monoclinic LuInSi₂O₇ [C2] / DFT (LDA) / formation energy -3.02 eV per atom
orthorhombic Mg₂AlNO₂ [Cmc2₁] / DFT-HSE06 / formation energy -2.30 eV per atom